DFT results

formula, system, method, remark, result
bare alpha-Al2O3 (0001), "surface Al atom (bonded to 3 O, and to C of the adsorbate; 0.4 Å above the adsorbate-free surface's top heavy atom) beside intact adsorbed AlMeCl2, coverage 0.73 per nm²", r2SCAN ΔSCF on r2SCAN+rVV10 geometries, "its lab check passed, but had no case like this", Al 2p3/2 binding energy shift relative to the substrate peak 0.37 eV; initial-state term of ΔE_B(Al 2p3/2) relative to the substrate line 0.10 eV; final-state contribution to the Al 2p3/2 core-level shift relative to the substrate peak 0.27 eV
AlN(0001) with 0.75 F per top-layer Al atom, "surface Al atom (bonded to 3 N; 2.1 Å below the adsorbate-free surface's top heavy atom) beside intact adsorbed AlMe3, coverage 1.00 per nm²", HSE06 ΔSCF on r2SCAN+rVV10 geometries, "its lab check passed, but had no case like this; the slab has an unscreened polarization field; the slab's own field lowers the top's lines by roughly 0.55 eV against the substrate's; a bond of the surface opens", Al 2p3/2 binding energy shift relative to the substrate peak 0.81 eV